Calculated properties

Calculations on a (100) slab of tetragonal hafnium oxide (film 5.4 angstroms in thickness) with LDA yield an ionization energy of 5.12 eV. With PBE, we obtain for Ir₂ZnSi₂ [P-3m1, no. 164] a lattice constant a of 4.001 Å, a lattice constant c of 5.493 Å, a density of 11.03 g/cm³, a mean distance to the nearest neighbour of 2.421 Å and a shortest distance between two atoms of 2.381 Å. Calculations on the (11-20) surface of Al2AsSb [R3m] (6.3 Å film) with HSE06 yield an electron affinity of 5.01 eV. With PBEsol, we obtain for a neutral Ga vacancy (site 3 of 3) in InGa3N4 [P3m1] (32-atom cell) (remark: doubtful: the moment doesn't fit the electron count, so bands are partly filled on this k-mesh) a net spin moment of the cell of 2.452 μB and a largest spin moment on one atom of 0.418 μB.